| formula | symmetry | method | result |
|---|---|---|---|
| K2CuPdF6 | I4/mmm | r²SCAN+U | F 2p PDOS per atom integrated over occupied states 5.7; mean energy of the filled fluorine 2p states measured from the valence band edge -3.97 eV |
| InTiTaO6 | P-31c | DFT (r2SCAN) | In 5s PDOS per atom integrated over occupied states 0.5; mean energy of the filled indium 5s states measured from the valence band edge -5.05 eV; In 5p PDOS per atom integrated over occupied states 0.7; mean energy of the filled indium 5p states measured from the valence band edge -3.58 eV; Ti 3d PDOS per atom integrated over occupied states 1.9; mean energy of the filled titanium 3d states measured from the valence band edge -3.02 eV |
| Sr2Pt3InGa4 | P-4m2 | DFT (r2SCAN) | Ga 4s PDOS per atom integrated over occupied states 1.3; mean energy of the filled gallium 4s states measured from the Fermi level -6.57 eV; Ga 4p PDOS per atom integrated over occupied states 2.3; mean energy of the filled gallium 4p states measured from the Fermi level -3.14 eV |
| VRh6Ga | P4/mmm | DFT (r2SCAN) | Ga 4p PDOS per atom integrated over occupied states 2.1; mean energy of the filled gallium 4p states measured from the Fermi level -3.94 eV |
| Sr4PbCl10 | I4/m | r²SCAN+rVV10 | Pb 6s PDOS per atom integrated over occupied states 2.0; mean energy of the filled lead 6s states measured from the valence band edge -5.56 eV; Pb 6p PDOS per atom integrated over occupied states 1.2; Cl 3p PDOS per atom integrated over occupied states 5.7; mean energy of the filled chlorine 3p states measured from the valence band edge -1.39 eV |
| La4PCl5 | C2/m | r²SCAN+rVV10 | Cl 3p PDOS per atom integrated over occupied states 5.3; mean energy of the filled chlorine 3p states measured from the Fermi level -6.12 eV |
| Sc2MnFe5B2 | P4/mbm | DFT (r2SCAN) | B 2p PDOS per atom integrated over occupied states 2.8; mean energy of the filled boron 2p states measured from the Fermi level -3.70 eV |
| MnV3O9 | C2/c | r²SCAN+U | Mn 3d PDOS per atom integrated over occupied states 4.8; mean energy of the filled manganese 3d states measured from the valence band edge -3.71 eV; V 3d PDOS per atom integrated over occupied states 2.9; mean energy of the filled vanadium 3d states measured from the valence band edge -4.12 eV; O 2p PDOS per atom integrated over occupied states 4.8; mean energy of the filled oxygen 2p states measured from the valence band edge -3.16 eV |
| Mg2Pd2Pt3 | C2/m | DFT (r2SCAN) | Pd 4d PDOS per atom integrated over occupied states 9.4; mean energy of the filled palladium 4d states measured from the Fermi level -2.80 eV; Pt 5d PDOS per atom integrated over occupied states 9.2; mean energy of the filled platinum 5d states measured from the Fermi level -3.03 eV |
| Mg8Ga3Sn3 | P-1 | DFT (r2SCAN) | Ga 4s PDOS per atom integrated over occupied states 1.6; mean energy of the filled gallium 4s states measured from the Fermi level -5.67 eV; Ga 4p PDOS per atom integrated over occupied states 2.6; mean energy of the filled gallium 4p states measured from the Fermi level -3.23 eV; Sn 5s PDOS per atom integrated over occupied states 1.7; mean energy of the filled tin 5s states measured from the Fermi level -7.35 eV |
| La9Bi5O5 | P4/n | r²SCAN+rVV10 | La 5d PDOS per atom integrated over occupied states 1.7; mean energy of the filled lanthanum 5d states measured from the Fermi level -3.50 eV; La 4f PDOS per atom integrated over occupied states 0.2; mean energy of the filled lanthanum 4f states measured from the Fermi level -3.36 eV; Bi 6s PDOS per atom integrated over occupied states 1.6; mean energy of the filled bismuth 6s states measured from the Fermi level -10.97 eV |
| CrAu6Ga | Fmmm | DFT (r2SCAN) | Cr 3d PDOS per atom integrated over occupied states 5.0; mean energy of the filled chromium 3d states measured from the Fermi level -1.77 eV; Au 5d PDOS per atom integrated over occupied states 9.7; mean energy of the filled gold 5d states measured from the Fermi level -4.66 eV; Ga 4s PDOS per atom integrated over occupied states 1.4; mean energy of the filled gallium 4s states measured from the Fermi level -6.95 eV |
| Ba6IrAgAu2 | R3 | DFT (r2SCAN) | Au 5d PDOS per atom integrated over occupied states 9.9; mean energy of the filled gold 5d states measured from the Fermi level -4.67 eV |
| Hf3Zr3IrSb2 | P-62m | DFT (r2SCAN) | Hf 5d PDOS per atom integrated over occupied states 3.0; mean energy of the filled hafnium 5d states measured from the Fermi level -2.08 eV; Zr 4d PDOS per atom integrated over occupied states 3.2; mean energy of the filled zirconium 4d states measured from the Fermi level -1.80 eV; Ir 5d PDOS per atom integrated over occupied states 7.8; mean energy of the filled iridium 5d states measured from the Fermi level -3.49 eV |
| Mg2Zn2Al3 | C2/m | DFT (r2SCAN) | Zn 3d PDOS per atom integrated over occupied states 10; mean energy of the filled zinc 3d states measured from the Fermi level -7.91 eV; Al 3p PDOS per atom integrated over occupied states 2.7; mean energy of the filled aluminum 3p states measured from the Fermi level -3.71 eV |
| EuRh2Si2 | I4/mmm | DFT (r2SCAN) | Eu 5d PDOS per atom integrated over occupied states 1.8; mean energy of the filled europium 5d states measured from the Fermi level -3.60 eV; Eu 4f PDOS per atom integrated over occupied states 6.7; mean energy of the filled europium 4f states measured from the Fermi level -0.39 eV; Rh 4d PDOS per atom integrated over occupied states 8.3; mean energy of the filled rhodium 4d states measured from the Fermi level -3.35 eV |
| Zr2CuGeSi3 | Cmcm | DFT (r2SCAN) | Zr 4d PDOS per atom integrated over occupied states 3.3; mean energy of the filled zirconium 4d states measured from the Fermi level -2.52 eV; Cu 3d PDOS per atom integrated over occupied states 9.7; mean energy of the filled copper 3d states measured from the Fermi level -3.67 eV; Ge 4s PDOS per atom integrated over occupied states 1.3; mean energy of the filled germanium 4s states measured from the Fermi level -8.80 eV |
| Mg2TaNi3Sb3 | Cc | DFT (r2SCAN) | Ta 5d PDOS per atom integrated over occupied states 4.1; mean energy of the filled tantalum 5d states measured from the valence band edge -2.93 eV; Ni 3d PDOS per atom integrated over occupied states 9.0; mean energy of the filled nickel 3d states measured from the valence band edge -2.50 eV; Sb 5s PDOS per atom integrated over occupied states 1.6; mean energy of the filled antimony 5s states measured from the valence band edge -10.38 eV |
| Ni3RuGa4 | P4/mmm | DFT (r2SCAN) | Ni 3d PDOS per atom integrated over occupied states 8.9; mean energy of the filled nickel 3d states measured from the Fermi level -2.25 eV; Ru 4d PDOS per atom integrated over occupied states 7.6; mean energy of the filled ruthenium 4d states measured from the Fermi level -2.40 eV; Ga 4s PDOS per atom integrated over occupied states 1.0; mean energy of the filled gallium 4s states measured from the Fermi level -7.87 eV |
| UI2Cl | Cmcm | r²SCAN+rVV10 | U 6d PDOS per atom integrated over occupied states 1.9; U 5f PDOS per atom integrated over occupied states 3.2; mean energy of the filled uranium 5f states measured from the valence band edge -0.44 eV; I 5p PDOS per atom integrated over occupied states 5.2; mean energy of the filled iodine 5p states measured from the valence band edge -3.53 eV; Cl 3p PDOS per atom integrated over occupied states 5.3 |
| SbTeSe3 | P21/m | r²SCAN+rVV10 | Sb 5s PDOS per atom integrated over occupied states 1.8; mean energy of the filled antimony 5s states measured from the Fermi level -9.03 eV; Sb 5p PDOS per atom integrated over occupied states 2.5; Te 5s PDOS per atom integrated over occupied states 1.9; mean energy of the filled tellurium 5s states measured from the Fermi level -11.58 eV; Te 5p PDOS per atom integrated over occupied states 3.6 |
| Ca3Cu7Ga2 | R-3m | DFT (r2SCAN) | Cu 3d PDOS per atom integrated over occupied states 9.8; mean energy of the filled copper 3d states measured from the Fermi level -3.23 eV; Ga 4s PDOS per atom integrated over occupied states 1.4; mean energy of the filled gallium 4s states measured from the Fermi level -6.63 eV; Ga 4p PDOS per atom integrated over occupied states 2.8; mean energy of the filled gallium 4p states measured from the Fermi level -3.38 eV |
| C9H11N3S2 | P-1 | r²SCAN+rVV10 | C 2p PDOS per atom integrated over occupied states 2.8; mean energy of the filled carbon 2p states measured from the valence band edge -5.08 eV; H 1s PDOS per atom integrated over occupied states 0.6; mean energy of the filled hydrogen 1s states measured from the valence band edge -5.65 eV; N 2p PDOS per atom integrated over occupied states 3.4; mean energy of the filled nitrogen 2p states measured from the valence band edge -4.66 eV |
| Ti6ZnSe2 | P-62m | DFT (r2SCAN) | Ti 3d PDOS per atom integrated over occupied states 3.1; mean energy of the filled titanium 3d states measured from the Fermi level -1.62 eV; Zn 3d PDOS per atom integrated over occupied states 9.9; mean energy of the filled zinc 3d states measured from the Fermi level -7.60 eV; Se 4p PDOS per atom integrated over occupied states 4.5; mean energy of the filled selenium 4p states measured from the Fermi level -5.98 eV |